Computed values

a (11-2)-oriented monoclinic CuPt2O3 surface [P2/m] was studied in PET-MAD, on structures that it relaxed and DFT didn't (remark: on (11−2), O next to Pt, H to O and Pt), where its activation energy for H2O* dissociation (ML potential energies and geometries) equals 0.44 eV and its energy of the H2O dissociation transition state, optimised and evaluated with a machine-learned interatomic potential equals -0.77 eV.
Within PET-MAD, on structures that it relaxed and DFT didn't, a (111)-oriented orthorhombic Pa2CuAu3 surface [Fmmm] (remark: on the Au side of (111), O next to Pa, H to Au and Pa) is found to have an activation energy for H2O* dissociation (ML potential energies and geometries) of 0.28 eV, an energy of the H2O dissociation transition state, optimised and evaluated with a machine-learned interatomic potential of -0.95 eV and a MLIP energy of adjacent coadsorbed H2O fragments (MLIP-relaxed structures) of -2.31 eV.